Compound & Case & Functional & Remark & Optical permittivity normal to (111) \\
\hline
bulk orthorhombic Pca2_1 Hf$_{0.5}$Zr$_{0.5}$O$_{2}$ & ordered alloy, at -2% biaxial strain in its (111) plane & PBEsol on r2SCAN+rVV10 geometries & not checked against measurements & 5.3 \\